r2SCAN meta-GGA gives PtZnO$_{2}$ (space group No. 31) a formation energy per atom of -1.03 eV per atom. DFT (PBEsol) predicts that niobium dioxide (NbO$_{2}$) (space group No. 139) has a formation energy per atom of -2.42 eV per atom. Measurements on NbO2 (I41/a) find a formation enthalpy of -796.2 kJ/mol (298 K). r2SCAN+rVV10 gives Ni$_{3}$VP$_{3}$ (space group No. 59) a formation energy per atom of -0.55 eV per atom. r2SCAN meta-GGA gives CoBeSi (space group Cmcm) (no spin) a formation energy per atom of -0.26 eV per atom. r2SCAN meta-GGA predicts that Nb$_{2}$FeNiLaCa$_{2}$SrO$_{12}$ (space group No. 9) has a formation energy per atom of -2.88 eV per atom. r2SCAN+rVV10 predicts that ZrNb2O7 (space group Ima2) has a formation energy per atom of -3.15 eV per atom. r2SCAN+U predicts that VBrF$_{2}$ (space group No. 141) has a formation energy per atom of -2.48 eV per atom. r2SCAN meta-GGA gives Hf$_{3}$SiC$_{2}$ (space group No. 194) a formation energy per atom of -0.95 eV per atom. r2SCAN+rVV10 gives BBi (space group F-43m) a formation energy per atom of 0.75 eV per atom. r2SCAN meta-GGA gives CuYLa$_{2}$O$_{5}$ (space group No. 11) a formation energy per atom of -3.07 eV per atom. HSE06 hybrid DFT gives Co2SiO4 (space group I-42d) a formation energy per atom of -2.13 eV per atom. Measurements on Co2SiO4 (Pnma) find a formation enthalpy of -353 kcal/mol (single crystal, 298 K). r2SCAN+U predicts that MoMn$_{3}$O$_{6}$ (space group No. 146) has a formation energy per atom of -2.01 eV per atom.